DFT results

Crystal & System & Theory & Remark & Log10 of the rate constant in s⁻¹ (200 °C) & Log10 of the rate constant in s⁻¹ (300 °C) & Log10 of the rate constant in s⁻¹ (400 °C) \\
\hline
outward diffusion of F at the Ru(10-11) surface & 1.5 F atoms/nm², from its most stable site 2.15 to 4.3 Å deep to that up to 2.15 Å deep & rev-vdW-DF2 + harmonic transition-state theory & not checked against measurements; metastable, as a structure with a displaced host atom lies lower; the saddle leads to a state with a displaced host atom & 6.6 & 7.8 & 8.6 \\
outward diffusion of H at the Rh(100) surface & the most weakly bound atom of an adsorbed layer of 15.5 H atoms/nm² (9 per cell), with the others left on the surface, from its most stable site 2.15 to 4.3 Å deep to that up to 2.15 Å deep, no tunneling & RPBE + harmonic transition-state theory on rescaled rev-vdW-DF2 geometries and vibrations & not checked against measurements & 7.4 & 8.4 & 9.0 \\